{"formula": "AuInSe2", "sg": "I-42m", "xc": "HSE06", "calculated least direct gap [eV]": 2.72}
{"formula": "iridarsenite (iridium diarsenide)", "experiment": "optical gap = 1.0 eV (arsenopyrite type, powder, 298 K, approximate value, diffuse reflectance)", "xc": "HSE06", "calculated least direct gap [eV]": 1.63, "calculated band gap with spin-orbit coupling [eV]": 1.33}
{"formula": "aragonite calcium carbonate", "experiment": "density = 2.92 g/cm³ (aragonite, powder)", "xc": "HSE06", "calculated least direct gap [eV]": 6.26, "density [g/cm³]": 2.91, "energy above competing phases [meV/atom]": 21}
{"formula": "Ba2Ti3Nb4O18", "sg": "P21/c", "xc": "HSE06", "calculated least direct gap [eV]": 4.43}